Q: What does r2SCAN+rVV10 give for SrCu2Ga3 [Cmcm]?
A: The net spin moment is 0.0 μB/atom.

Q: What does PBEsol give for BaLa3Te4 [Cmmm]?
A: The K0 is 53 GPa.

Q: What does r2SCAN+rVV10 give for Mg3In2Se6 [R3]?
A: The net spin moment is 0.0 μB/atom.

Task: estimate the r2SCAN, against HSE06's band edges result for Cu on Ga's site in Ag2Ga2Se3S [C2].
Answer: photon energy ħω_max at the maximum of the defect emission band 0.25 eV and classical energy barrier to non-radiative capture at the defect 0.15 eV

Q: What does r2SCAN+U give for alpha-PbO2-type manganous fluoride?
A: The net spin moment is 0.0 μB/atom.

Task: estimate the r2SCAN result for a (311)-oriented surface of Ba3Cu4Sb4 [C2/m].
Answer: surface energy 0.6 J/m²

Q: What does HSE06 give for La(CN2)Cl [P21/m]?
A: The calculated Eg^dir is 5.06 eV and the calculated Eg (with SOC) is 4.67 eV.

Task: estimate the derived from HSE06, and from the study of a defect (r2SCAN+rVV10, against HSE06's band edges) result for C on As's site in Ca3BiAs [Pmmn].
Answer: formation energy of the ionized C dopant with the Fermi level at the valence band maximum 3.78 eV

Task: estimate the r2SCAN+rVV10 result for a (11-1)-oriented surface of ordered Cd0.5Zn0.5Te0.75Se0.25 [C2].
Answer: CBM depth below vacuum (semi-local functional) 4.19 eV and ionisation energy I at the semilocal level 5.51 eV

Task: estimate the r2SCAN result for a (101)-oriented surface of HfZn2Al [P4/mmm].
Answer: electron work function 4.1 eV

Q: What does r2SCAN give for La2InTe [Cmcm]?
A: The formation energy from the elements is -1.3 eV atom⁻¹.

Q: What does DD-r2SCANH with spin-orbit coupling give for ordered Bi2Se1.5S1.5 [Pmc21]?
A: The bandgap difference (lowest direct − fundamental, DD-r2SCANH) is 0.00 eV.